First-principles data

crystal	symmetry	case	theory	remark	result
AlIr	R-3m	-	GGA-PBE	-	calculated VBM–CBM gap 0.0 eV
monoclinic Sr2ZnWO6 (010) surface	-	film thickness 5.7 Å	GGA-PBE	-	average nearest-neighbor distance 1.954 Å; film thickness measured between the outermost atomic centers 4.890 Å; shortest interatomic distance 1.797 Å
Sn2GeSeTe2	P3m1	(11-20) surface, 4.3 Å film	GGA-PBEsol	-	average nearest-neighbor distance 2.748 Å; film thickness measured between the outermost atomic centers 2.188 Å; shortest interatomic distance 2.536 Å
Ru3Ni	Cmc21	(110) surface, 13.5 Å film	r²SCAN	-	work function φ 4.8 eV
cubic InN (110) surface	-	film thickness 14.3 Å	PET-OMat-S (machine-learned potential)	-	specific surface energy 1.3 J m-2
ZrTi2N3	Immm, orthorhombic	-	r²SCAN	-	average volume per atom 10 Å³ per atom
GeSiCSn	P3m1, trigonal	-	rev-vdW-DF2	-	density of states N(E) averaged over approximately EF ± 0.2 eV 0.055 states/eV per atom
ThIrCd	P-62m, hexagonal	-	GGA-PBEsol	-	average volume per atom 22 Å³ per atom
SnSiO4 (010) surface	Cmmm, orthorhombic	film thickness 6.4 Å	HSE06@PBE	-	calculated lowest direct bandgap 3.377 eV
Ta2O5	-	(010) film, about 13 Å thick	GGA-PBE	-	calculated VBM–CBM gap 1.0 eV
Co2NiSi6	P-3m1, trigonal	antimony-on-silicon substitution (next to 1 Co and 3 Ni), 1 in every 24 substituted	SevenNet-0 (machine-learned potential)	-	substitutional energy 0.9 eV
ZrNiSi2 (100) surface	Pmn21, orthorhombic	film thickness 7.7 Å	PET-OMat-S (machine-learned potential)	-	specific surface energy 1.4 J m-2
Al2PAs	P3m1, trigonal	mercury-on-aluminum substitution (next to 3 As and 1 P), 1 in every 18 substituted	GGA-PBE	-	cell parameter a 3.968 Å; length of lattice vector c 6.587 Å; average of the 4 shortest interatomic distances from the doping site 2.606 Å; relative variation of the volume per atom 1.063 %
TaNiSi2	Pmn21	(100) surface, 8.2 Å film	GGA-PBEsol	doubtful: it includes the strain energy of another functional's geometry	specific surface energy 1.5 J m-2
HfTiGe2Te8	Cm, monoclinic	-	rVV10	doubtful: the gap is so narrow that the bands may be crossed or inverted	calculated VBM–CBM gap 0.1 eV
N-phase NaNbO3 (11-20) surface	-	film thickness 11.0 Å	BLYP	-	E_vac − E_CBM 3.6 eV